First-principles data

PBEsol predicts that Si: the Si(001) surface with 1 B, 2 Cl and 1 H added, structure 203e79 has an energy relative to the initial configuration of -1.20 eV.